## tetragonal Ti-Ni compound TiNi$_{4}$(110) slab (I4/m), film thickness 15.9 Å
DFT (r2SCAN) results
WF: 4.41 eV

## orthorhombic Ca-Au-Al compound CaAuAl$_{2}$ (Cmcm), Al-site In ($\mathrm{In_{Al}}$), sublattice concentration 1/16
DFT (PBEsol) results
substitution energy: 0.12 eV

## trigonal HgZnSeTe(11$\bar{2}$0) slab (P3m1), film thickness 10.7 Å
r²SCAN+D4+SOC results
remark: doubtful: it includes the strain energy of another functional's geometry
surface formation energy: 0.22 J/m2

## monoclinic GaAlS$_{2}$Se (Cm), Al-site Pb ($\mathrm{Pb_{Al}}$), sublattice concentration 1/6
DFT (PBEsol) results
remark: doubtful
substitution energy: 2.61 eV